DFT results

We ran r²SCAN on the fcc copper (111) junction with a 3-atomic-plane Ta-terminated rock-salt TaN(111) liner (stacking sequence from the bottom, 13:9:13 surface-cell match, coherency strain at most 1.5%, relative azimuthal rotation of close-packed rows between neighbours 14° then 14°, twin relationship between the leads) (remark: an idealized interface) and found that its areal Bader charge density of the bottom Cu is -4.4 e/nm², its net Bader charge per unit area of the TaN is 8.8 e/nm² and its net Bader charge of the upper Cu normalised to interface area is -4.5 e/nm².
We ran r²SCAN on the fcc Cu(001) / bcc W(001) junction (written bottom/top, 8:5 surface unit cells matched, mismatch strain up to 0.5%, each crystal twisted by 18° from the previous one (close-packed rows)) (remark: an idealized interface) and found that its areal Bader charge density of the bottom Cu is -2.6 e/nm² and its net Bader charge of the upper W normalised to interface area is 2.6 e/nm².